Calculations on CuSbS (C2/m) (at 3 GPa) with AM05 (remark: without LO-TO splitting) yield a highest zone-center phonon of 267 cm⁻¹. With r2SCAN+rVV10, we obtain for FeBiO₄ (No. 65) a magnetic moment of 0.82 μB per atom. Calculations on MgLa₂Y (No. 119) with mBEEF (remark: doubtful: the average over energy may be far from the value at the Fermi level itself, and can even change the other way) yield a density of states within about 0.2 eV of the Fermi level of 1.450 states/eV per atom. Calculations on HgTlInSnI4 (Cm) with PBEsol yield a hole mass (harmonic mean over directions) of 0.276 m_e, a shear modulus (Hill average) of 7.62 GPa, a Young's modulus (Hill average) of 20.02 GPa, a highest zone-centre vibration of the computed cell of 109.7 cm⁻¹, an energy of mixing from HgTl2SnI4 and HgIn2SnI4 in the C2/m structure of 0.442 meV/atom and a Poisson's ratio (Hill average) of 0.314. With HSE06, we obtain for thortveitite-type Sc₂Ge₂O₇ a calculated smallest direct gap of 6.364 eV. Calculations on BaAgZnAs2 (I-4m2) (on the lattice of BaCuZnAs2) with MS-B86bl yield a density of states within about 0.2 eV of the Fermi level of 0.359 states/eV per atom. Calculations on NiPd₃Zn₄As₄ (No. 215) with MACE-MPA-0 (machine-learned potential) yield a transverse speed of sound in a polycrystal of 1.343 km/s and an elastic Debye temperature of 176.1 K. Calculations on Cd₂Zn₃S₃Se₂ (No. 44) (+2% isotropic strain within the (010) plane) with r²SCAN yield a lattice constant a of 4.077 Å, a lattice constant b of 3.952 Å, a lattice constant c of 29.28 Å, a density of 4.752 g/cm³, a mean distance to the nearest neighbour of 2.442 Å and a shortest distance from S to its first shell of neighbours of 2.371 Å.